Simulation summary

Formula; Space group; Method; Magnetic moment [μB per atom]
MnCrF₆; R3̄, No. 148; DFT (PBEsol); 0.88